Relaxed structures from a DFT study of one S atom on free-standing monolayer h-BN with a single B vacancy

They can include metastable forms, forms that only their symmetry keeps from distorting, and reference structures, such as a clean host or a free molecule. Many lattices were held, and may come from another functional. Learned potentials proposed many of the starting structures, and made any amorphous part.

A sheet (35 B, 36 N and 1 S atoms, net moment 1 μB), relaxed in r2SCAN+rVV10:
72
Lattice="14.9898 0 0 -7.4949 12.9816 0 0 0 14" pbc="T T F"
N -0.001 5.781 6.234
B -1.251 6.499 6.244
B 1.248 6.499 6.245
N -1.252 7.943 6.246
N 1.249 7.944 6.248
N -1.256 3.624 6.337
N 1.253 3.624 6.337
B -2.499 4.336 6.332
B -0.001 4.336 6.292
B 2.496 4.336 6.33
N -2.502 5.779 6.276
N 2.499 5.779 6.277
B -3.749 6.493 6.314
B 3.746 6.494 6.315
N -3.75 7.937 6.326
N 3.747 7.937 6.329
B -2.501 8.661 6.302
B -0.001 8.663 6.257
B 2.498 8.661 6.305
N -2.503 10.104 6.348
N -0.001 10.106 6.292
B -1.251 10.825 6.334
B 1.249 10.825 6.336
B 4.994 0.006 6.439
B 7.494 0.005 6.38
B 9.994 0.006 6.444
N 7.494 1.446 6.402
B 6.243 2.166 6.415
B 8.744 2.166 6.417
N 3.745 3.61 6.393
N 6.244 3.607 6.398
N 8.743 3.607 6.4
N 11.242 3.61 6.396
B 4.993 4.327 6.375
B 7.494 4.326 6.394
B 9.994 4.327 6.377
N 4.995 5.771 6.35
N 7.493 5.769 6.398
N 9.992 5.771 6.351
B 6.244 6.487 6.399
B 8.743 6.487 6.399
B 4.994 8.647 6.427
B 9.993 8.647 6.425
N 2.5 10.104 6.352
N -1.253 12.266 6.372
N 1.25 12.266 6.375
N 4.992 1.446 6.458
N 9.995 1.447 6.463
N -0.001 1.507 6.528
B -1.236 2.182 6.498
B 1.233 2.182 6.498
B 3.741 2.169 6.491
B 11.247 2.169 6.495
N 6.244 7.93 6.462
N 8.743 7.93 6.462
N -4.995 10.088 6.504
N 4.993 10.089 6.508
B -3.748 10.821 6.455
B 3.746 10.822 6.46
N -3.753 12.264 6.505
N 3.75 12.265 6.51
N 2.493 1.453 6.622
N 12.494 1.453 6.624
B 7.494 8.642 6.56
B 2.512 0.019 6.687
B 12.476 0.019 6.69
B 8.761 10.774 6.749
N 7.494 10.077 6.757
B 6.226 10.775 6.751
N -6.176 12.205 6.958
N 6.174 12.206 6.958
S 7.495 12.823 7.766
